First-principles data

SbSeCl [C2/m], sheet, 4 layers | HISS | electron affinity χ 4.71 eV
GaMoO₄F(1 0 0) slab [P4/nmm], t_film = 16.9 Å | GGA-PBEsol | electron affinity χ 5.00 eV